the Co-Zn-Ga compound Co₂Zn₂Ga (#127) was studied in DFT (r2SCAN), where its volume equals 13.3 Å³/atom.
Within DFT (r2SCAN), the Sc-Zr-In compound ScZr₂In (#139) is found to have a log moment slope with log volume of 1.09 and a hydrostatic bulk modulus of 87.1 GPa.